Pd3AuCd4 (P4/mmm)
functional: r²SCAN
bulk modulus: 121 GPa

FeOsTe4 (P2/m)
functional: r²SCAN
bulk modulus: 110 GPa

CeBC (C2/m)
functional: r²SCAN
bulk modulus: 97 GPa

TaNb3 (Pm-3n)
functional: r²SCAN
bulk modulus: 179 GPa

GdCrBeB6 (Imm2)
functional: GGA-PBE
bulk modulus: 201 GPa

U2ReC2 (I4/mmm), spin-unpolarized
functional: r²SCAN
bulk modulus: 209 GPa

CaLaNi2C4 (Amm2)
functional: r²SCAN
bulk modulus: 127 GPa

YFe2B2 (Fddd)
functional: GGA-PBE
bulk modulus: 175 GPa

Li3Zn2PN4 (I-42m)
functional: r²SCAN
bulk modulus: 127 GPa

CsBaInThTe5 (Cmc21)
functional: r2SCAN+rVV10
bulk modulus: 20 GPa

CaPb(BO3)2 (R-3)
functional: r²SCAN
bulk modulus: 115 GPa

Th2Zn (I4/mcm)
functional: r²SCAN
bulk modulus: 69 GPa

Li2Ca4Si2O (I4/mmm)
functional: r²SCAN
bulk modulus: 55 GPa

NdMg7 (P4/mmm)
functional: GGA-PBE
bulk modulus: 37 GPa

KNaLi2O2 (P4/nmm)
functional: r²SCAN
bulk modulus: 54 GPa

BeMnAl2O6 (P-1)
functional: r2SCAN+U
bulk modulus: 228 GPa

Ti3Sn (Fm-3m)
functional: r²SCAN
bulk modulus: 117 GPa

Os4GeSi3 (R3)
functional: r2SCAN+rVV10
bulk modulus: 223 GPa

Rb4BaU3O12 (R-3m)
functional: r2SCAN+rVV10
bulk modulus: 91 GPa

K2PdO2 (Immm)
functional: r²SCAN
bulk modulus: 64 GPa

trirutile-type LiFe2F6
functional: r²SCAN
bulk modulus: 89 GPa

RbTlPbS2 (P21/m)
functional: r2SCAN+rVV10
bulk modulus: 23 GPa

KGdO2 (R-3m)
functional: r²SCAN
bulk modulus: 84 GPa

CaIrPb (Pnma)
functional: r²SCAN
bulk modulus: 87 GPa